HSEsol predicts that the (11-20) surface of K4BeP2 [R-3m] (5.5 Å film) has a theoretical band gap of 1.01 eV.